Compound  Symmetry  Method  Result
VMn4Ga3  P4/mmm  r2SCAN meta-GGA  Drude plasma frequency 4.20 eV; RMS Fermi velocity 5.58 ×10⁵ m/s; ρ·λ 18.3 ×10⁻¹⁶ Ω m²; minimum plasma energy ħω_p 2.43 eV; maximum Drude plasma frequency 4.84 eV; ρ × λ (best axis) 14.3 ×10⁻¹⁶ Ω m²
monoclinic As1 Ba4 I2 N1  P2/m, #10  r²SCAN+rVV10  cell volume per atom 36.4 Å^3/atom
monoclinic Cm(NO3)(SO4)·3H2O  P21/m, #11  r²SCAN+rVV10  per-atom curium 5f orbital population (occupied states) 7.1; ε_5f − E_VBM (Cm, occupied states) -0.42 eV; occupation n_3p per S atom 1.2; centroid of the occupied S 3p PDOS (E_VBM = 0) -6.34 eV; occupation n_2p per O atom 4.8; centroid of the occupied O 2p PDOS (E_VBM = 0) -3.50 eV
rhombohedral Al1 Co8 Y3  R3m, #160  r2SCAN meta-GGA  electric field gradient V_zz at Al -0.23 ×10²¹ V/m²; (V_xx − V_yy)/V_zz at the Al site 0.00; Al quadrupolar coupling constant C_Q (absolute value) 0.801 MHz; position of the highest-frequency peak in the aluminum NQR spectrum 0.240 MHz
tetragonal Ga1 Ge3 Rh4 Y2  P-4m2, #115  r2SCAN meta-GGA  imaginary part of the interband dielectric function at 0.5 eV 70; imaginary part of the interband dielectric function at 0.75 eV 49; imaginary part of the interband dielectric function at 1 eV 35; imaginary part of the interband dielectric function at 1.25 eV 24; imaginary part of the interband dielectric function at 1.5 eV 19; imaginary part of the interband dielectric function at 2 eV 14
monoclinic Be1 Cl5 Rb1 Sr1  C2/c, #15  r²SCAN+rVV10  energy offset between the first and second valence bands 0.00 eV
rhombohedral As1 Hf2 N1  R3m, #160  r2SCAN meta-GGA  N(E_F) including spin-orbit coupling 0.06 per eV per atom
EuMn2As2  P-3m1  r2SCAN meta-GGA  Fermi-level DOS projected onto Eu 5d orbitals (per eV per Eu atom) 0.14; Fermi-level DOS projected onto Eu 4f orbitals (per eV per Eu atom) 0.34; Fermi-level DOS projected onto Mn 3d orbitals (per eV per Mn atom) 0.10; Fermi-level DOS projected onto As 4s orbitals (per eV per As atom) 0.001; Fermi-level DOS projected onto As 4p orbitals (per eV per As atom) 0.033
NbNi12Zn3  P4/mmm  r2SCAN meta-GGA  mean Bader basin volume V_Bader of Nb 11.9 Å3; mean Bader basin volume V_Bader of Ni 11.4 Å3; mean Bader basin volume V_Bader of Zn 10.5 Å3
monoclinic Ag1 Ca3 Cu1  P21/m, #11  r2SCAN meta-GGA  bandwidth of hyperbolic dispersion 0.00 eV; mean imaginary dielectric constant ε₂ due to interband transitions at wavelengths of 800 to 2500 nm 35
Ca2Pt4Zn3Ga  P-4m2  r2SCAN meta-GGA  average Ca Bader charge 1.47 e; average Pt Bader charge -1.14 e; average Zn Bader charge 0.35 e; average Ga Bader charge 0.55 e
trigonal F6 Mg1 Mo1 Na1  P-31c, #163  HSE06 hybrid DFT  calculated bandgap 4.58 eV
tetragonal Cu1 Ga8 Mg2  P4/mmm, #123  r2SCAN meta-GGA  bulk modulus B_0 64 GPa
monoclinic Na3 Nd2 Se6 Tb1  C2/m, #12  r²SCAN+rVV10  effective mass of holes along c* 0.92 mₑ; a-axis hole effective mass 1.1 mₑ; m_h* along b 1.2 mₑ
monoclinic Fe1 Mn1 Pt3  C2/c, #15  r2SCAN meta-GGA  electric field gradient V_zz at Mn -2.45 ×10²¹ V/m²; (V_xx − V_yy)/V_zz at the Mn site 0.52; Mn quadrupolar coupling constant C_Q (absolute value) 19.5 MHz; position of the highest-frequency peak in the manganese NQR spectrum 5.59 MHz; electric field gradient V_zz at Fe -3.00 ×10²¹ V/m²; (V_xx − V_yy)/V_zz at the Fe site 0.55
tetragonal Mo4 Na4 O16 Pu1  I41/a, #88  r2SCAN meta-GGA  elastic tensor component C16 -6.1 GPa
orthorhombic Ga5 La1 Pd2  Immm, #71  r2SCAN meta-GGA  heat of formation -0.64 eV per atom
triclinic Er(ClO4)3·H2O  P-1, #2  r2SCAN meta-GGA  elastic tensor component C44 20.4 GPa; elastic tensor component C55 16.2 GPa; elastic tensor component C66 13.6 GPa; elastic tensor component C14 -0.9 GPa; elastic tensor component C15 1.2 GPa; elastic tensor component C16 -1.7 GPa
NH4Li(H2PO4)2  P21/c  HSE06 hybrid DFT  calculated bandgap 7.55 eV
tetragonal Al3 Ga4 La2 Zn1  P-4m2, #115  r2SCAN meta-GGA  cell volume per atom 20.4 Å^3/atom
rhombohedral B6 Co12 Hf1  R-3m, #166  r2SCAN meta-GGA  B quadrupolar coupling constant C_Q (absolute value) 0.821 MHz; position of the highest-frequency peak in the boron NQR spectrum 0.443 MHz
triclinic C12H11HgI2N9O  P-1, #2  r²SCAN+rVV10  distance to the convex hull 252 meV per atom; E_coh 4.70 eV per atom; density ρ 2.78 g/cm³; formation energy with SOC -0.032 eV per atom
monoclinic As4 Hf1 La2 Sc1  P2/m, #10  r2SCAN meta-GGA  reflectance at a wavelength of 450 nm 39 %; reflectance at a wavelength of 550 nm 40 %; reflectance at a wavelength of 633 nm 39 %; reflectance at a wavelength of 650 nm 38 %
orthorhombic K1 O12 P3 Zn4  Pccn, #56  r2SCAN meta-GGA  occupation n_3p per K atom 6.0; centroid of the occupied K 3p PDOS (E_VBM = 0) -10.57 eV; occupation n_3d per Zn atom 9.9; centroid of the occupied Zn 3d PDOS (E_VBM = 0) -4.11 eV; occupation n_3p per P atom 1.0; centroid of the occupied P 3p PDOS (E_VBM = 0) -5.14 eV
tetragonal In1 La1 Sc1  P4/nmm, #129  r2SCAN meta-GGA  reflectance at a wavelength of 450 nm 51 %; reflectance at a wavelength of 550 nm 48 %; reflectance at a wavelength of 633 nm 55 %; reflectance at a wavelength of 650 nm 55 %
cubic Mo1 Nb3 O12 Sr4  Im-3m, #229  r²SCAN+U  net magnetization 0.044 T; spin polarization ratio at the Fermi level -100 %
monoclinic Ge1 Se3 Sr2  C2/c, #15  r²SCAN+rVV10  electric field gradient V_zz at Sr -1.30 ×10²¹ V/m²; (V_xx − V_yy)/V_zz at the Sr site 0.80; Sr quadrupolar coupling constant C_Q (absolute value) 9.61 MHz; position of the highest-frequency peak in the strontium NQR spectrum 1.52 MHz; electric field gradient V_zz at Ge -10.0 ×10²¹ V/m²; (V_xx − V_yy)/V_zz at the Ge site 0.04
orthorhombic In1 O6 Rb1 Se2  Pnma, #62  r2SCAN meta-GGA  m*_DOS (electrons) 0.51 mₑ; effective density of states in the conduction band at 300 K 9.1e+18 cm^-3; energy separation to the next conduction band 0.52 eV; hole mass 5.6 mₑ; valence-band density-of-states effective mass 5.8 mₑ; effective density of states for holes at T = 300 K 3.5e+20 cm^-3
RbKSc2S4  P-6m2  r2SCAN meta-GGA  r²SCAN bandgap excluding SOC 2.16 eV
tetragonal In2 Sn1 Zn1  P4/mmm, #123  r2SCAN meta-GGA  occupation n_3d per Zn atom 10; band center ε_3d − E_F of occupied Zn states -7.64 eV; occupation n_5s per In atom 1.4; band center ε_5s − E_F of occupied In states -4.78 eV; occupation n_5p per In atom 2.1; band center ε_5p − E_F of occupied In states -3.89 eV
La6N3S4Br  Pnma  r²SCAN shifted to the HSE06 gap  static refractive index n(0) 2.44; ε_inf 5.93; index of refraction n for 589 nm light 2.59; zero-frequency electronic birefringence Δn(0) 0.035; birefringence (λ = 589 nm) 0.047; direct absorption onset at α = 1 μm⁻¹ 2.72 eV
orthorhombic N7 P4 Tl1  Pmn21, #31  r2SCAN meta-GGA  cell volume per atom 11.9 Å^3/atom